compound; case; method; remark; result
amorphous InGaZnO4 of low density (4.75 g/cm³); "O atom (bonded to 1 In and 2 Ga; 3.75 Å from the defect) at interstitial H (charge +1; as a hydroxyl; nearest metals Zn at 2.5 Å, In at 2.6 Å, Zn at 2.6 Å, In at 2.8 Å and In at 3.0 Å)"; r2SCAN meta-GGA; "not checked against measurements; a learned potential made the glass; without the cell's charged background, about 0.2 eV higher per unit of positive charge; with the core hole its sign may differ"; "O 1s BE shift (initial state only) vs. mean O BE of the defect-free film 0.11 eV; initial-state oxygen 1s core-electron binding energy minus that of the same atom without the defect 0.03 eV"
two-atom system of uncharged Mg and In in free space; lowest-lying state found, central collision (b = 0), energy in the centre-of-mass frame; scalar-relativistic CCSD(T); not checked against measurements; "classical turning point at 1 eV 2.244 Å; classical turning point at 3 eV 1.986 Å; classical turning point at 10 eV 1.621 Å; classical turning point at 30 eV 1.298 Å; classical turning point at 100 eV 1.008 Å; classical turning point at 300 eV 0.765 Å"
amorphous In-Ga-Zn-O (In:Ga:Zn = 3:1:1); O atom (of those within 4 Å) whose 1s level changes most at an O vacancy holding two H (charge 0); LAK ΔSCF on r²SCAN geometries; "not checked against measurements; a learned potential made the glass"; "site-averaged O 1s CLS (4 sites, site BE minus mean O BE in the defect-free film) 0.10 eV; minimum ΔEB(O 1s) over 4 sites, referenced to the mean for O in the defect-free film -0.51 eV; highest O 1s core-level shift among 4 sites, relative to the mean O 1s binding energy of the defect-free film 0.82 eV; 1-sigma scatter of the oxygen 1s core-electron binding energy shift (ΔCEBE) across 4 sites 0.55 eV"
bare α-Al2O3(0001); reaction Al* + BCl3(g) → [1 B in Al's place]* + AlCl3(g) at a top Al atom (originally bonded to 3 O), 1.37 nm² cell; ωB97M-V//r²SCAN+rVV10; not checked against measurements; reaction energy for the conversion step -1.69 eV